{"compound": "gaseous RhI", "system": "name: rhodium monoiodide", "method": "r2SCAN-D4//ωB97X-D3(BJ)", "remark": "not checked against measurements; includes a large, rough spin-orbit shift", "vertical ionization energy [eV]": 8.13}
{"compound": "gaseous CoF(CO)", "system": "name: carbonylfluorocobalt", "method": "ωB97M-V//ωB97X-D3(BJ)", "remark": "not checked against measurements", "vertical ionization energy [eV]": 9.29, "adiabatic ionization energy [eV]": 8.69}
{"compound": "gaseous AlH(nBu)", "system": "name: butylhydridoaluminium", "method": "B2GP-PLYP-D3(BJ)//ωB97X-D3(BJ)", "remark": "not checked against measurements", "vertical ionization energy [eV]": 6.94, "vertical electron affinity [eV]": 0.43, "adiabatic electron affinity [eV]": 0.87, "anion vertical detachment energy [eV]": 1.15}
{"compound": "gaseous NHCl2", "system": "name: dichloroamine", "method": "B2GP-PLYP-D3(BJ)//ωB97X-D3(BJ)", "vertical ionization energy [eV]": 10.33}
{"compound": "gaseous SiH2(NMe2)2", "system": "name: bis(dimethylamino)silane", "method": "PBE0-D3(BJ)//ωB97X-D3(BJ)", "remark": "not checked against measurements", "vertical ionization energy [eV]": 7.91, "adiabatic ionization energy [eV]": 7.39}
{"compound": "gaseous VI", "system": "name: vanadium monoiodide", "method": "CCSD(T)//ωB97X-D3(BJ)", "remark": "not checked against measurements; not a one-electron transition, so may not be a spectrum's first strong band", "vertical ionization energy [eV]": 7.25}
{"compound": "gaseous Y(NH2)", "system": "name: amidoyttrium", "method": "B2GP-PLYP-D3(BJ)//ωB97X-D3(BJ)", "remark": "not checked against measurements", "vertical ionization energy [eV]": 6.03, "adiabatic ionization energy [eV]": 6.01}
{"compound": "gaseous W(CO)5(NCMe)", "system": "name: (acetonitrile)pentacarbonyltungsten", "method": "B2GP-PLYP-D3(BJ)//ωB97X-D3(BJ)", "remark": "not checked against measurements", "vertical ionization energy [eV]": 7.54, "adiabatic ionization energy [eV]": 7.45, "vertical electron affinity [eV]": 0.16, "adiabatic electron affinity (the anion is in loosely held pieces) [eV]": 0.90, "anion vertical detachment energy (the anion is in loosely held pieces) [eV]": 2.67}
{"compound": "gaseous P(NMe2)", "system": "name: (dimethylamido)phosphorus", "method": "PBE0-D3(BJ)//ωB97X-D3(BJ)", "remark": "not checked against measurements", "vertical ionization energy [eV]": 6.92, "adiabatic ionization energy [eV]": 6.87, "vertical electron affinity [eV]": 0.47, "adiabatic electron affinity [eV]": 0.65, "anion vertical detachment energy [eV]": 0.71}
{"compound": "gaseous LiBr", "system": "name: lithium bromide", "method": "CCSD(T)//ωB97X-D3(BJ)", "remark": "not checked against measurements", "vertical ionization energy [eV]": 9.23, "adiabatic ionization energy [eV]": 8.98, "vertical electron affinity [eV]": 0.61, "adiabatic electron affinity [eV]": 0.66, "anion vertical detachment energy [eV]": 0.69}
{"compound": "gaseous TaO2H", "system": "name: hydridodioxotantalum", "method": "ωB97M-V//ωB97X-D3(BJ)", "remark": "not checked against measurements", "vertical ionization energy [eV]": 10.64, "adiabatic ionization energy (the cation is rearranged) [eV]": 7.87, "vertical electron affinity [eV]": 2.09, "adiabatic electron affinity [eV]": 2.23, "anion vertical detachment energy [eV]": 2.44}
{"compound": "gaseous InCl(AsH3)", "system": "name: (arsine)chloroindium", "method": "CCSD(T)//ωB97X-D3(BJ)", "remark": "not checked against measurements", "vertical ionization energy [eV]": 9.02, "adiabatic ionization energy [eV]": 8.43, "vertical electron affinity [eV]": 0.32, "adiabatic electron affinity [eV]": 0.44, "anion vertical detachment energy [eV]": 0.55}